rhombohedral NaSr₄Nb₃O₁₂ (R3̄)
functional: r²SCAN
electronic permittivity by r2SCAN: 4.23

cubic LiIrS₂ (Fd3̄m)
functional: r²SCAN
electronic permittivity by r2SCAN: 9.47

rhombohedral Lu₃GaO₆ (R3̄)
functional: r²SCAN
electronic permittivity by r2SCAN: 3.88

RbIO4 (I41/a)
functional: r²SCAN
electronic permittivity by r2SCAN: 2.57